{"formula": "α-aluminium oxide", "sg": "R-3c, rhombohedral", "case": "(Mg_Al + Hf_Al) complex, in its lowest form at each charge", "xc": "DD-r²SCAN", "remark": "not checked against measurements", "relaxation volume ΔV_rel of the 0 charge state [Å3]": 14.0, "slope of the defect formation energy versus biaxial strain in the (001) plane (tensile positive) for charge state 0 [meV/%]": -404, "lowest slope of formation energy vs. tensile strain among defect orientations, uniaxial stress along [100], charge 0 [meV/%]": -152, "strain derivative of the defect formation energy for uniaxial stress along [100] (tensile strain positive), charge state 0, maximum over defect orientations [meV/%]": -134}
{"formula": "4H-SiC", "sg": "P63mc", "case": "vanadium (V, which isn't a vacancy) on Si's site, in its lowest form at each charge", "xc": "DD-r²SCAN", "remark": "not checked against measurements", "relaxation volume ΔV_rel of the 0 charge state [Å3]": 3.8, "slope of the defect formation energy versus biaxial strain in the (001) plane (tensile positive) for charge state 0 [meV/%]": -126, "lowest slope of formation energy vs. tensile strain among defect orientations, uniaxial stress along [100], charge 0 [meV/%]": -57, "strain derivative of the defect formation energy for uniaxial stress along [100] (tensile strain positive), charge state 0, maximum over defect orientations [meV/%]": -37}
{"formula": "BN (boron nitride)", "sg": "F-43m, cubic", "case": "point defect Mg_B, in its lowest form at each charge", "xc": "r²SCAN", "remark": "not checked against measurements", "charge-state +1 relaxation volume, Fermi level pinned to the valence band edge [Å3]": 10.1, "relaxation volume for q = +1, E_F at the CBM [Å3]": 10.6, "min. slope of formation energy vs. (001) biaxial tensile strain across orientational variants of the defect, q = +1, E_F = VBM [meV/%]": -412, "largest (most positive) strain derivative of the formation energy among defect orientations, (001) biaxial tension, charge state +1, Fermi level at the valence band maximum [meV/%]": -375, "dE_f/dε for uniaxial stress ∥ [110] (ε > 0 in tension, q = +1, E_F = E_VBM, min. over orientations) [meV/%]": -230, "formation energy change per unit tensile strain under [110] uniaxial stress, highest value over orientations, q = +1, E_F at the valence band maximum [meV/%]": -188}
{"formula": "hexagonal lanthanum(III) oxide", "case": "(V_O + Y_La) complex, in its lowest form at each charge", "xc": "DD-r²SCAN", "remark": "not checked against measurements", "relaxation volume ΔV_rel of the 0 charge state [Å3]": 0.1, "slope of the defect formation energy versus biaxial strain in the (001) plane (tensile positive) for charge state 0 [meV/%]": 27, "lowest slope of formation energy vs. tensile strain among defect orientations, uniaxial stress along [100], charge 0 [meV/%]": 4, "strain derivative of the defect formation energy for uniaxial stress along [100] (tensile strain positive), charge state 0, maximum over defect orientations [meV/%]": 7}